DFT results

WMoS2Se2 (space group P3m1, #156) / PBE+D3(BJ) / mean electron effective mass: 0.52 m_e
Al2B2N2AsP (space group P3m1), 2 + 2 superlattice / DFT (PBE) / mean electron effective mass: 0.27 m_e
TiVCN (space group P4/mmm, #123) / DFT (PBE) / density of states within about 0.4 eV of the Fermi level: 0.532 states/eV per atom
HfSnCl8 (space group P2, #3), (1+1) SL / GW (G0W0@PBE) / calculated band gap: 4.80 eV
galena (PbS) (space group Fm-3m) / rev-vdW-DF2 / mean electron effective mass: 0.15 m_e; vs experimental value: electron mass = 0.16 m_e (halite)
CdMgZn2Se2S2 (space group P-42m, #111), (2+2) SL / DFT (PBE) / density: 4.231 g/cm³ / mean distance to the nearest neighbour: 2.459 Å / lattice constant a: 5.747 Å / lattice constant c: 11.63 Å / mean distance from Se to its 4 nearest neighbours: 2.547 Å / mean distance from S to its 4 nearest neighbours: 2.456 Å
InSe, sheet, two layers, turned 180°, Se over a hollow / rev-vdW-DF2 / ionization energy: 5.83 eV
K2ClI (space group R-3m, #166) / DFT (LDA) / density: 2.976 g/cm³ / mean distance to the nearest neighbour: 3.163 Å / lattice constant a: 4.543 Å / lattice constant c: 22.53 Å / mean distance from I to its 6 nearest neighbours: 3.367 Å